First-principles data

formula, symmetry, functional, volume [A^3/atom]
Na2KBP2, "I4/mmm, tetragonal", PBEsol, 25.4
Ca4AsSe2Cl, "I4/mmm, tetragonal", PBEsol, 25.3